| formula | symmetry | functional | remark | elastic-constant Debye temperature TD [K] |
|---|---|---|---|---|
| monoclinic GaAl4As2N3 | C2 | PET-OMAD-S (machine-learned potential) | - | 562.3 |
| tetragonal NbZn | P4/mmm | HSE06 | - | 400.8 |
| rhombohedral Ge5SSe2Te2 | R3m | r2SCAN | doubtful: it relaxed to a cell whose proportions differ from the given one's by over 8% | 225.9 |
| tetragonal LiCuIn2Te4 | I-42m | PBEsol | - | 177.9 |
| rhombohedral Ta2CoNi3 | R-3m | SevenNet-l3i5 (machine-learned potential) | - | 361.4 |
| cubic SrCaAlNbO6 | F-43m | MACE-MPA-0 (machine-learned potential) | - | 621.3 |
| tetragonal MgZr2Zn | P4mm | PBEsol | - | 315.3 |
| NiCuAs2 | P-3m1 | HSE06 | - | 253.5 |